DFT results

According to DFT-LDA, Sr₂RuN₂ in I4/mmm (remark: doubtful: it includes the strain energy of another functional's geometry) has a formation energy of -0.64 eV/atom.